Simulation summary

crystal  space group  theory  magnetic moment [μB/atom]
Rb$_3$NaMn$_2$O$_8$  P$\bar{3}$m1, trigonal  r2SCAN+U  0.14
K2PbCu(NO2)6  Fmmm  r²SCAN  0.05
YHf$_2$Zn$_9$  R$\bar{3}$m, rhombohedral  r²SCAN  0.15
HfTiCu$_3$  P4/nmm, tetragonal  r²SCAN  0.00